Calculated properties

Calculations on the (010) surface of CoAg2Cu in C2/m (5.4 Å film) with PBEsol yield a surface formation energy of 1.37 J m-2.

With EAM (force field), we obtain for a (112̄0)-oriented surface of FeCoPt in P3m1 (6.6 Å film) a surface formation energy of 2.54 J m-2.

With r2SCAN+rVV10, we obtain for a (010)-oriented surface of AlNbO₄ in Pbcn (16.9 Å film) a surface formation energy of 1.49 J m-2.

With LDA, we obtain for a (112̄0)-oriented surface of alpha-Zr in P6₃/mmc (9.6 Å film) (remark: doubtful: it includes the strain energy of another functional's geometry) a surface formation energy of 1.92 J m-2. When Zr (α (hcp), P63/mmc) is measured, the mean surface energy is 1.9 J/m².

Calculations on a (110)-oriented surface of HfTaSi in Fmmm (4.5 Å film) with PBE yield a surface formation energy of 2.19 J m-2.

With WC, we obtain for the (001) surface of MnP-type PdSi in Pnma (12.3 Å film) a surface formation energy of 1.89 J m-2.

Calculations on a (112̄0)-oriented surface of GaVC₂ in P6₃mc (6.6 Å film) with PET-MAD-S 1.6 (machine-learned potential) yield a surface formation energy of 1.87 J m-2.

With r²SCAN, we obtain for a (001)-oriented surface of ZrSi2-type HfSi₂ (9.1 Å film) (remark: doubtful: it includes the strain energy of another functional's geometry) a surface formation energy of 1.57 J m-2.

Calculations on the (110) surface of CuIn4 in Ccce (10.9 Å film) with LDA (remark: doubtful: it includes the strain energy of another functional's geometry) yield a surface formation energy of 0.71 J m-2.

With r²SCAN, we obtain for a (100)-oriented surface of Y₂ScInN₄ in I4̄m2 (4.8 Å film) a surface formation energy of 0.96 J m-2.

Calculations on the (010) surface of PtPdGe2 in Pmc21 (18.4 Å film) with PBEsol yield a surface formation energy of 1.84 J m-2.

With rev-vdW-DF2, we obtain for a (110)-oriented surface of bcc W (8.9 Å film) a surface formation energy of 3.65 J m-2. In the lab, W (Im-3m) shows a mean surface energy of 2.9 J/m² (crystal-vapor).